Calculated properties

InGa2AlSb4 (indium gallium aluminum antimonide) (Amm2)
functional: DFT (r2SCAN)
lattice constant a: 4.420 Å
lattice constant b: 8.835 Å
lattice constant c: 12.51 Å
density: 5.222 g/cm³
mean distance to the nearest neighbour: 2.682 Å
shortest distance from Al to its first shell of neighbours: 2.684 Å

Mg2 Pb1 Sb4 Si1 (I-4), ε_biax = -0.8% in the (001) plane
functional: DFT (r2SCAN)
lowest optical phonon at the zone centre (negative if imaginary): 41.65 cm⁻¹

Ca1 Ge1 O8 Sr5 (Immm)
functional: vdW-DF
remark: doubtful: it includes the strain energy of another functional's geometry
energy of mixing from Ca6GeO8 and Sr6GeO8 in the Fm-3m structure: 12.71 meV/atom

ZnAl2SeTe3 (P1), -0.75% uniaxial strain along [001]
functional: PET-MAD-S 1.6+D3(BJ) (machine-learned potential)
volume: 28.5 Å³ per atom

intermetallic BaMgAl3 (I-4m2)
functional: r²SCAN+rVV10
volume: 24.9 Å³ per atom

Pb5 S1 Se3 Te1 (R3m)
functional: DFT (r2SCAN)
density: 7.958 g/cm³
mean distance to the nearest neighbour: 3.079 Å
lattice constant a: 4.390 Å
lattice constant c: 53.73 Å
mean distance from the Pb site to its first shell of neighbours: 3.089 Å

Ga2S2Te (I41md)
functional: DFT (r2SCAN)
mean lattice thermal conductivity at 300 K: 4.538 W/(m K)
lattice thermal conductivity across the c axis at 300 K: 4.499 W/(m K)
mean lattice thermal conductivity at 300 K with a single isotope of each element: 4.618 W/(m K)

Al1 Ga1 P1 Sb1 (P-4m2), pressure: 6 GPa
functional: MS2
calculated smallest direct gap: 0.690 eV

Ag3Si (silver silicide) (C2/m)
functional: DFT (r2SCAN)
volume: 16.8 Å³ per atom

NaScS2 (P-3m1)
functional: DFT-PBEsol
calculated band gap: 1.53 eV

VMoC2 (R3m), on the lattice of TiMoC2
functional: r²SCAN+SOC
density of states within about 0.2 eV of the Fermi level: 0.532 states/eV per atom
mean Fermi velocity: 3.474 10⁵ m/s

MgAu2AgAl2 (P-3m1)
functional: SevenNet-l3i5 (machine-learned potential)
elastic constant C44: 10.85 GPa
Poisson's ratio (Hill average): 0.422
longitudinal speed of sound in a polycrystal: 3.557 km/s
transverse speed of sound in a polycrystal: 1.305 km/s
elastic Debye temperature: 170.7 K